Calculated properties

At the r2SCAN+SOC level, the (101) surface plane of GaAuZr4 [P4/mcc, tetragonal] (film 6.3 angstroms in thickness) (remark: doubtful: it includes the strain energy of another functional's geometry) shows a specific surface energy of 1.71 J m-2. At the mBEEF level, the Bi_{Se} defect (site 3 of 5) in Mo3NbS3Se5 [Cm, monoclinic] (substituted fraction x = 1/10) (remark: doubtful: it includes the strain energy of another functional's geometry) shows a substitutional energy of 2.04 eV. According to r2SCAN+D3(BJ), the P_{S} defect (site 3 of 3) in W2TaS5Se [Cm, monoclinic] (dopant: P, 5%) has a DOS within ~0.4 eV of EF of 0.386 states/eV per atom. According to HSE06, the (100) surface plane of PdBaO3 [C2/m, monoclinic] (film 19.5 angstroms in thickness) has a mean nearest-neighbour (NN) spacing of 2.131 Å, a film thickness (nucleus to nucleus) of 17.82 Å and a smallest interatomic separation of 1.980 Å.